DFT results

[PBEsol] CdHgSeTe in R3m, at the lattice parameters of HgMgSeTe: calculated VBM–CBM gap = 0.00 eV
[OFR2] Hf-Pt-Al compound HfPt6Al in Amm2: calculated VBM–CBM gap = 0.00 eV
[HSE06] Cl2IInLi2 in I-42m: calculated VBM–CBM gap = 3.39 eV
[HSE06] Cd5Hg3Se6Te2 in R3m: calculated VBM–CBM gap = 0.17 eV
[PBEsol] V-Ga compound VGa4 in Im-3m, at the lattice parameters of MnGa4: calculated VBM–CBM gap = 0.00 eV
[AM05] Ba2Cu2Te2Se in C2/m: calculated VBM–CBM gap = 1.02 eV
[HSE06] Co-Ni-Cu-Al compound CoNiCu3Al5 in P4mm: calculated VBM–CBM gap = 0.00 eV
[LAK] Ni-Al compound NiAl7 in I4/mmm: calculated VBM–CBM gap = 0.00 eV